## In₃PAs₂ (space group P3̄m1, trigonal)
rMS-RPBEl results
density of states within about 0.4 eV of the Fermi level: 0.448 states/eV per atom

## 4Ha-tantalum diselenide, Bi on the Se site (site 3 of 4), site fraction 1/24
r²SCAN+D3(BJ) results
density of states within about 0.4 eV of the Fermi level: 0.650 states/eV per atom